HSE predicts that an O vacancy with added N near the interface of HfO2/SiO2 on Si0.75Ge0.25(001) strained to Si (0.1 Å into the amorphous SiO2 from interface 1, the upper (001) face of Si0.75Ge0.25 against SiO2) (remark: one site in one model; one charge is only metastable; this method missed its lab check) has a transition level above valence band of Si0.75Ge0.25 (+1/0) of -0.49 eV.

HSE predicts that Te on Si's site near the interface of pseudomorphic Si0.75Ge0.25 on Si(001) (2.0 Å into the Si from interface 1, at a site bonded to 4 Si) (remark: one site in one model; this method missed its lab check) has a transition level above valence band of Si0.75Ge0.25 (+2/+1) of 0.48 eV, a transition level below conduction band of Si0.75Ge0.25 (+2/+1) of 0.43 eV, a transition level above valence band of Si (+2/+1) of 0.74 eV, a transition level below conduction band of Si (+2/+1) of 0.38 eV, a transition level above valence band of Si0.75Ge0.25 (+1/0) of 0.73 eV and a transition level below conduction band of Si0.75Ge0.25 (+1/0) of 0.18 eV.

HSE predicts that a Si vacancy with added 2 H near the interface of SiO2 on Si0.75Ge0.25(001) strained to Si (3.5 Å into the Si0.75Ge0.25 from interface 1) (remark: one site in one model; this method missed its lab check) has a transition level above valence band of Si0.75Ge0.25 (0/-1) of 0.65 eV.